DFT results

formula & symmetry & system & method & remark & result \\
\hline
bixbyite indium oxide & Ia-3, no. 206 & Sn(In)-O(i), global-minimum configuration found for each charge state & DD-r2SCAN & the pair may not be bound; not checked against measurements & (+2/+1) level relative to the valence band maximum 0.78 eV; pressure coefficient of ε(+2/+1) − EV -18 meV/GPa; pressure coefficient of the depth of the (+2/+1) charge transition level below the conduction band edge 53 meV/GPa \\
substitutional Ta on Si sites at the (114)[1-10] symmetric tilt grain boundary of C11b-WSi2 & - & solute concentration at the boundary of 1 atom/0.82 nm² & r2SCAN meta-GGA & not checked against measurements; the fracture surfaces are metastable & Rice-Wang change in work of separation per solute atom, solute left in its as-cleaved position (negative if embrittling) 0.26 eV; ΔW_sep (solute at its as-cleaved surface site) 0.05 J m⁻²; surface binding energy of the solute with respect to a substitutional site in bulk WSi2, solute left in place on cleavage, negative for binding -1.85 eV \\
Si(111), with one Cl on each top Si atom & - & etch step Br2(g) → 2 Br (near the surface, with no covalent bond to it), with none of the surface's bonds parted (the first reaction of Br2 near the Si-Si back bond of (*Si)3SiCl), 1.15 nm² cell & RPBE//r2SCAN+rVV10 & not checked against measurements; the path was followed in a higher electronic state & reaction energy relative to the separated reactants 2.22 eV \\
low quartz (silica) & - & Hf(Si)-Na(i), charge 0, spin 1/2, about C1 symmetry, nucleus: O with 1 Si at 1.60 Å and 1 Hf at 1.95 Å, 1.95 Å from the atom with the most spin & HSE06 hybrid DFT & this charge is never the stable one & isotropic ¹⁷O HFCC -8.95 MHz; ¹⁷O anisotropic HFCC A_aniso (A∥ = A_iso + 2A_aniso) -2.14 MHz; e²qQ/h for ¹⁷O -2.64 MHz; EFG asymmetry parameter η 0.19; spin density integrated over the atom's Voronoi cell 0.050 electrons; l = 0 projected spin population in the atom's PAW sphere 0.001 electrons \\
clean Ru(0001) & - & band of the symmetric Ta-Cl stretch of Cl bonded to Ru and Ta (mixed with the Ru-Cl stretch of Cl bonded to Ru and Ta; one mode per cell) at the reacting site after the step TaCl5 → TaCl4* + Cl*, 1.0 nm² supercell & rev-vdW-DF2 & not checked against measurements; the product may have lower forms & infrared band strength per cell for out-of-plane polarisation 0.4 km/mol \\
alpha-alumina & R-3c, no. 167 & Cl(O)-Zr(Al), charge +1, spin 1/2, about C1 symmetry, nucleus: O with 3 Al at 1.85 to 2.04 Å and 1 Zr at 2.20 Å, 2.2 Å from the atom with the most spin & r2SCAN on HSE06 geometries & - & e²qQ/h for ¹⁷O 2.26 MHz; spin density integrated over the atom's Voronoi cell 0.038 electrons \\
Si0.5Ge0.5(100), with OH on each dimer's Si and H on its Ge, on alternate sides of the row & - & band of the Si-O stretch of OH bonded to Si (mixed with the bend of OH bonded to Si; motion of the slab's own bonds; the higher in wavenumber of 2 such; one mode per cell) at the reacting site before the step O-H* + Hf(NMe2)4 → O-Hf(NMe2)3* + HNMe2, 1.2 nm² supercell & DFT (PBEsol) & one random arrangement of the alloy & ⟨d⟩ of the stretching bonds 1.670 Å \\
polar orthorhombic (Pca21) Hf0.5Zr0.5O2 & - & (101) film, -2% biaxial strain, Hf16Zr16O64 SQS cell, homogeneous polarization switching with polar and spacer layers interchanged & r2SCAN+rVV10 & this method missed its lab check; real films switch at far lower fields & intrinsic switching field from the maximum slope of the energy path, forward 10.9 MV/cm; Ec (intrinsic, max. path slope, backward) 12.3 MV/cm \\
an extra Mo atom in amorphous Y2O3 & - & Fermi level at mid-gap & HSE06 on r2SCAN geometries & not checked against measurements; a learned potential made the glass & q of the most stable charge state 4 e \\
Si(GeH3)2(OH)-GeH3 + NH4⁺/F⁻ (aqueous Si–Ge cleavage, SiGe cluster model) & - & 3 additional explicit water molecules, 1 M preassociated etchant, associative pathway & r2SCAN-D4/SMD//B3LYP-D4 & this method missed its lab check; the vibrations don't confirm a saddle & ΔG_TS1 relative to the sum of the isolated reactants (Si–F bond making, T = 25 °C) 46.7 kJ/mol \\
AlN (aluminum nitride) & - & Li(Al) defect, charge 0, spin 1, about Cs symmetry, nucleus: Al with 4 N at 1.87 to 1.91 Å, 1.91 Å from the atom with the most spin & HSE06 hybrid DFT & the isotropic part lacks core polarization & ²⁷Al isotropic hyperfine coupling constant -11.7 MHz; axial part b of the aluminum-27 hyperfine interaction (A∥ = A_iso + 2b) 0.66 MHz \\
Al (aluminum) & Fm-3m, no. 225 & Os diffusion via vacancies, substitutional on the Al site, paired with V_Al & optB86b-vdW on r2SCAN geometries & the same calculation in r2SCAN missed its lab check on differences between solutes & diffusion activation energy at the equilibrium vacancy concentration 2.53 eV; Q at fixed vacancy concentration 2.01 eV \\
(CH3)3CNH2* dissociation to CH3C(CH2)(CH3)NH2* + H* on F/Mo(110) with 10.7 F atoms/nm² & - & 1.12 nm² surface supercell & r2SCAN+rVV10//rev-vdW-DF2 & the same calculation in rev-vdW-DF2 missed its lab check on clean surfaces' barriers; the layer has a lower arrangement that the search missed; the layer rearranges into a higher form than its reference, and a lower one may exist & transition-state destabilization relative to the clean surface, both energies referenced to the gas (positive = less stable) 0.03 eV \\
Au(111) under 3% biaxial tensile strain & - & - & RPBE & - & work function 4.85 eV \\
elementary step CH2CNH* → CH2CN* + H* at the Al/Ru-terminated (110) surface of RuAl & - & - & r2SCAN+rVV10//rev-vdW-DF2 & the same calculation in rev-vdW-DF2 missed its lab check; the slab's lower magnetic state isn't used & forward barrier Ea,fwd, referenced to the adsorbed reactant 1.33 eV; apparent activation barrier, referenced to the gas-phase reactant -1.52 eV \\
O-site F in amorphous In-Ga mixed oxide ([In]:[Ga] = 1:5) & - & averaged across sites & r2SCAN + transition-state theory & a learned potential made the glass; not checked against measurements; a lower hop is often missed; one hop doesn't show how mobile it is & log₁₀ of the minimum-barrier F site-to-site hop rate (per s), charge +1, at 100 °C -5.0; log₁₀ of the minimum-barrier F site-to-site hop rate (per s), charge +1, at 250 °C 0.1; log₁₀ of the minimum-barrier F site-to-site hop rate (per s), charge +1, at 400 °C 3.0 \\
Hf0.5Zr0.5O2 + 3.12 at.% Ba (cation basis), orthorhombic Pbca, antipolar, with 1.56% of O sites empty to balance the dopant charge & - & epitaxially strained to the (111) plane of the polar phase at +1% biaxial strain, in its own lowest-energy orientation, single Zr16Hf15BaO63 SQS & HSE06 on r2SCAN+rVV10 geometries & not checked against measurements & calculated band gap (counting any defect levels) 5.47 eV \\
GaAs (gallium arsenide) & - & Si(Ga)-Vac(As), charge +1, spin 1/2, about Cs symmetry, nucleus: Ga with 4 As at 2.44 to 2.49 Å, 4.04 Å from the atom with the most spin, mean of 2 alike & HSE06 hybrid DFT & this charge is never the stable one; the isotropic part lacks core polarization & ⁶⁹Ga A-tensor eigenvalue of least magnitude 63.9 MHz; ⁶⁹Ga A-tensor eigenvalue of intermediate magnitude 65.0 MHz; ⁶⁹Ga A-tensor eigenvalue of largest magnitude 89.6 MHz \\
baddeleyite-type hafnium oxide & - & W(Hf)-Vac(Hf), charge -1, spin 1/2, about C1 symmetry, nucleus: Hf with 7 O at 2.05 to 2.21 Å, 2.11 Å from the atom with the most spin & r2SCAN on HSE06 geometries & this charge is never the stable one & spin density integrated over the atom's Voronoi cell -0.015 electrons \\
single Cl atom inserted into amorphous Ta50C25N25 & - & average over simulation cells, lowest-energy site half occupied, in equilibrium with Cl2 treated as an ideal gas & RPBE on rescaled r2SCAN geometries & not checked against measurements; a site's energy may be too low, if the glass itself settled; a most stable site has a host atom moved to another place, and a lower one may have been missed; the glass itself settled at a site, which makes this unsure; a learned potential made the glass & base-10 logarithm of the gas pressure in bar at 25 °C 3.4; base-10 logarithm of the gas pressure in bar at 100 °C 4.6; base-10 logarithm of the gas pressure in bar at 400 °C 6.6 \\
HCl + Ga(OH)2(NHGaCl2(H2O))(H2O) = Ga(OH)2(NH2)(H2O) + GaCl3(H2O) (aqueous, left to right) & - & in pure water, 1 M undissociated molecules, continuum solvation only & PBE0-D3(BJ)/SMD//B3LYP-D4 & checked against only a few measurements & Gibbs free energy change for the reaction at 25 °C -56.4 kJ/mol \\
surface reaction cyclo[CCHCH(O)CHCH](ads) → cyclo[CCCHCH(O)CH](ads) + H(ads) on Ir(100) & - & - & rev-vdW-DF2 & - & stretched C-H bond length in the TS geometry (bond breaking) 1.57 Å; magnitude of the TS imaginary frequency with the slab atoms held fixed 868 cm-1; Q_ads^TS (Bader, net) -0.85 e; zero-point energy correction to the forward activation energy -0.13 eV \\
InGaZnO4 (amorphous, low density, 5.24 g/cm³) & - & Zn atom (bonded to 3 O; to 4 O without the defect; 1.80 Å from the defect) at an O vacancy with one H 2.5 Å away (charge -1; as H on metal; the missing O was bonded to 2 In and 2 Zn; the metals nearest to the vacant site are In at 1.7 Å, Zn at 1.8 Å, In at 2.1 Å, Zn at 2.3 Å and Ga at 3.4 Å) & HSE06 on r2SCAN geometries & such values missed their lab check; a learned potential made the glass; it may ionize in a larger cell; metals trap two of the electrons, and in HSE06 such forms are almost never as stable as charge +1; the sign means little, as η is near 1 & zinc-67 quadrupolar coupling C_Q 27.0 MHz \\
bare Pnma-NiSi(010) (shortest cell edge along b) & - & I atom (bonded to Hf, and to Ni and Si of the surface) of intact adsorbed HfI4, areal coverage of 0.89 per square nanometer & r2SCAN ΔSCF on r2SCAN+rVV10 geometries & its lab check passed, but had no case like this; the thin slab distorts; the surface is metastable, as it has a lower form; partly dissociated, with a bond stretched by over 18%; at best metastable, as a reacted form is lower & I 3d5/2 binding energy (referenced to the Fermi level, calibrated to one measured line) 619.28 eV \\